Computed values

According to DFT-HSE06, ScCaS$_{2}$ (space group R$\bar{3}$m, rhombohedral) has a B$_{0}$ of 82 GPa.
At the PET-MAD-S 1.6 (machine-learned potential) level, GaCdAg$_{6}$ (space group P4/mmm, tetragonal) shows a softest optical mode frequency at q = 0 (negative if unstable) of 71.38 1/cm.
According to rMS-RPBEl, Ni$_{2}$YP$_{2}$ (space group P4/nmm, tetragonal) has a DOS within ~0.2 eV of E$_{F}$ of 0.328 states/eV per atom.
At the DFT-PBEsol level, CoMn3 (space group P4/nmm) (remark: doubtful) shows a V/N of 10 Å³/atom.
At the r2SCAN+D3(BJ) level, C$_{6}$H$_{2}$B$_{2}$Cl$_{2}$Se$_{4}$ (space group P$\bar{1}$, triclinic) (-2% equibiaxial strain in (001)) shows a V/N of 19 Å³/atom.
According to PET-OMat-S (machine-learned potential), HfTiRuFe (space group P4mm) has a G$_{Hill}$ of 85.97 GPa, a Hill-averaged Young's modulus of 222.6 GPa, an elastic stiffness c11 of 333.9 GPa, an elastic stiffness c12 of 98.71 GPa, an elastic stiffness c13 of 104.5 GPa and an elastic stiffness c33 of 341.5 GPa.
According to evGW0@r2SCAN, Al$_{4}$Ga$_{2}$As$_{5}$P (space group P3m1, trigonal) has a strong-absorption onset (α = 10 μm⁻¹) of 3.519 eV, a R at 589 nm of 26.27 %, a refractive index at a wavelength of 589 nm of 3.103, an optical extinction coefficient at a wavelength of 589 nm of 0.001, a refractive index at a wavelength of 193 nm of 2.198 and an optical extinction coefficient at a wavelength of 193 nm of 3.101.
According to DFT-PBEsol, Mg2ScPd9 (space group R-3m) (at 16 GPa) has a V/N of 15 Å³/atom.